## half-Heusler MgCuSb (F-43m), +1.5% biaxial strain in the (001) plane, other dimensions held
PBE results
density of states within about 0.2 eV of the Fermi level: 0.160 states/eV per atom
mean Fermi velocity: 6.508 10⁵ m/s
energy relative to the unstrained cell: 3.709 meV/atom
mean in-plane stress, positive in tension: 2.091 GPa

## HgZnS2 (Cm)
PBE results
electron effective mass: 0.07 electron masses

## TiW3 (P2/m), ε_[001] = +0.75%, uniaxial
PBE results
density of states within about 0.2 eV of the Fermi level: 0.865 states/eV per atom
energy relative to the unstrained cell: 0.741 meV/atom
uniaxial stress, positive in tension: 1.756 GPa

## HfZrN2 (P-6m2)
PBEsol results
remark: doubtful
mean Fermi velocity: 4.767 10⁵ m/s

## LiPt4Au2Cd (Pmmm), under biaxial strain of -1.2% in the (001) plane
LDA results
volume: 15.2 Å³ per atom

## TiWAl4 (Amm2)
MACE-MPA-0 (machine-learned potential) results
volume: 15.3 Å³ per atom

## GePbCSn (P-4m2)
PBE+D3(BJ) results
remark: doubtful
density of states within about 0.2 eV of the Fermi level: 0.205 states/eV per atom

## MoNbSe4 (P-6m2), +0.8% biaxial strain in the (0001) plane
GFN1-xTB (tight binding) results
density of states within about 0.2 eV of the Fermi level: 0.819 states/eV per atom
energy relative to the unstrained cell: 1.158 meV/atom
mean in-plane stress, positive in tension: 1.074 GPa

## BaCuO2 (Pmma)
HSE06 results
calculated band gap: 0.00 eV

## ZrPtS4 (C2/m)
LDA results
hole mass (harmonic mean over directions): 0.561 m_e

## cubic perovskite CsSnF3
PBE results
remark: doubtful; without LO-TO splitting
highest zone-center phonon: 177 cm⁻¹

## MnFe2Co3 (Cmmm)
PET-OMat-S (machine-learned potential) results
shear modulus (Hill average): 88.19 GPa
Young's modulus (Hill average): 225.4 GPa
Poisson's ratio (Hill average): 0.278
longitudinal speed of sound in a polycrystal: 5.928 km/s
transverse speed of sound in a polycrystal: 3.288 km/s
elastic Debye temperature: 481.0 K

## TiVCo2 (Pmm2)
LDA results
density of states within about 0.2 eV of the Fermi level: 1.259 states/eV per atom
mean Fermi velocity: 2.354 10⁵ m/s

## TaGe (I-4m2)
SevenNet-0 (machine-learned potential) results
formation energy: 0.08 eV per atom

## BaLiAgGeSe4 (I-4)
r²SCAN results
remark: doubtful
mean electronic relative permittivity: 5.953
long-wavelength refractive index (mean over directions): 2.440

## Al3InN4 (Pm-3m)
PBE results
electron effective mass: 0.36 electron masses

## InGaAl2O6 (Cm), +0.75% biaxial strain in the (010) plane
MACE-MPA-0 (machine-learned potential) results
energy relative to the unstrained cell: 1.234 meV/atom
mean in-plane stress, positive in tension: 2.325 GPa

## Hf3ZrO8 (Amm2), with the lattice vectors of Hf3TiO8
LDA results
hole mass (harmonic mean over directions): 1.125 m_e

## Pb3ZrTi2O9 (Pmm2), under biaxial strain of +2% in the (010) plane
vdW-DF-C09 results
calculated band gap: 2.16 eV

## TaW2PtSe8 (P-6m2)
rSCAN results
remark: doubtful: it includes the strain energy of another functional's geometry
formation energy: -0.48 eV per atom

## NaCaAsO4 (Pnma)
PBE results
calculated smallest direct gap: 3.702 eV

## AlN, ε_[0001] = +1.6%, uniaxial
PBEsol+D3 results
lowest optical phonon at the zone centre (negative if imaginary): 232.8 cm⁻¹

## Sc4SeTe5 (R-3m)
rev-vdW-DF2 results
remark: doubtful: the gap is so narrow that the bands may be crossed or inverted
calculated band gap: 0.08 eV

## Li2Sr6SbAsO12 (R-3), -0.8% biaxial strain in the (11-20) plane
HSE06@PBE results
calculated smallest direct gap: 5.293 eV

## HfNbTi2O8 (Pmmm)
r²SCAN results
density of states within about 0.4 eV of the Fermi level: 0.383 states/eV per atom

## GaTe, atomically thin sheet
LDA results
remark: without LO-TO splitting
highest zone-center phonon: 295 cm⁻¹

## Ge2PtS3Se3, sheet
PBE results
remark: doubtful
electron effective mass: 0.51 electron masses

## PbSnGeSe4, sheet
WC results
density of states within about 0.2 eV of the Fermi level: 0.381 states/eV per atom

## Co3Cu4Pt (P3m1), under biaxial strain of +2.4% in the (0001) plane
MACE-MPA-0 (machine-learned potential) results
energy relative to the unstrained cell: 14.29 meV/atom
mean in-plane stress, positive in tension: 7.302 GPa

## Pb2ZrTiO6 (Pmm2)
PBEsol results
volume: 13.8 Å³ per atom

## In2Ga2AsSb3 (Cm), under biaxial strain of +1% in the (001) plane
r²SCAN results
volume: 30.6 Å³ per atom

## Ba2LaNbO6 (C2/m), under biaxial strain of -1% in the (001) plane
PBEsol results
energy relative to the unstrained cell: 1.842 meV/atom
mean in-plane stress, positive in tension: -1.746 GPa